DD-PBE0 on HSE06 geometries predicts that Tc_Al in w-aluminium nitride (Q = +1, S = 1/2, point group ~Cs) has a sum of Al atomic spin populations of 0.05 electrons, a sum of N atomic spin populations of 0.16 electrons and a sum of Tc atomic spin populations of 0.80 electrons.
r²SCAN on HSE06 geometries predicts that Ta on Al's site in α-Al2O3 (R-3c) (charge -3, spin 1/2, about C1 symmetry) (remark: this charge is never the stable one) has a sum of Al atomic spin populations of 0.11 electrons, a sum of O atomic spin populations of 0.24 electrons and a sum of Ta atomic spin populations of 0.65 electrons.
DFT-HSE06 gives the N_O-Al_Zr complex in HfZrO₄ (hafnium zirconate) (Pc, No. 7) (polar orthorhombic phase, alternating Hf/Zr (001) layers, charge state +1, S = 1/2, O site coordinated by 1 Hf and 2 Zr (average distance 2.11 Å), approximately C1 symmetry) a sum of Al atomic spin populations of -0.01 electrons, a sum of Hf atomic spin populations of 0.00 electrons, a sum of N atomic spin populations of 0.82 electrons, a sum of O atomic spin populations of 0.18 electrons and a sum of Zr atomic spin populations of 0.01 electrons.
PBEsol on HSE06 geometries gives the Zr_Y-Al_Y complex in cubic yttrium sesquioxide (Ia3̄, No. 206) (charge state 0, total spin 1/2, Y sites with CN = 6 (avg. Y–O 2.28 Å) and CN = 6 (avg. 2.28 Å), point group ≈ C1) a sum of Al atomic spin populations of 0.01 electrons, a sum of O atomic spin populations of 0.39 electrons, a sum of Y atomic spin populations of 0.60 electrons and a sum of Zr atomic spin populations of 0.00 electrons.
DD-PBE0 on HSE06 geometries predicts that the B_Si-Al_Si complex in 4H-carborundum (polytype: 4H, defect charge: -1, total spin: 1/2, sites: hexagonal Si and quasi-cubic Si, approx. defect point group: Cs) has a sum of Al atomic spin populations of 0.01 electrons, a sum of B atomic spin populations of 0.01 electrons, a sum of C atomic spin populations of 0.93 electrons and a sum of Si atomic spin populations of 0.06 electrons.
r²SCAN on HSE06 geometries gives the Si_N-Al_Si complex in beta-trisilicon tetranitride (net charge +1, electron spin 1/2, host N site with 3 bonds to Si averaging 1.73 Å, symmetry close to C1) (remark: this charge is never the stable one) a sum of Al atomic spin populations of 0.09 electrons, a sum of N atomic spin populations of 0.33 electrons and a sum of Si atomic spin populations of 0.57 electrons.
DFT-HSE06 gives the Al_La-Al_La complex in hexagonal lanthanum sesquioxide (q = +1, S = 1/2, approximately C1 symmetry) a sum of Al atomic spin populations of 0.00 electrons, a sum of La atomic spin populations of -0.01 electrons and a sum of O atomic spin populations of 1.01 electrons.
PBEsol on HSE06 geometries gives the F_O-Al_Hf complex in HfO₂ (hafnium(IV) oxide) (Pca2₁, No. 29) (net charge +1, electron spin 1/2, host O site with 3 bonds to Hf averaging 2.10 Å, symmetry close to C1) (remark: a lower, rearranged state exists; the electron may be partly the host's own) a sum of Al atomic spin populations of -0.01 electrons, a sum of F atomic spin populations of 0.00 electrons, a sum of Hf atomic spin populations of -0.01 electrons and a sum of O atomic spin populations of 1.02 electrons.